Calculated properties

compound; space group; theory; remark; highest Γ-point phonon frequency [cm⁻¹]
TiSiO4; P-6m2, no. 187; PBE; without LO-TO splitting; 1165
Cu2ScGaO4; P-3m1, no. 164; PBE; without LO-TO splitting; 713